Calculated properties

formula  space group  system  theory  surface energy per unit area [J/m²]
(100) D022 niobium trialuminide surface  I4/mmm  d_slab = 7.7 Å  DFT-r2SCAN  2.19